Computed values

Within PBEsol+DMFT, V$_{2}$Hf$_{2}$C$_{3}$ (R3m, no. 160) is found to have a largest local d moment surviving at long times in the paramagnet of 0.335 μB, a largest instantaneous d-electron local moment of 1.814 μB and a mass enhancement factor of 1.218.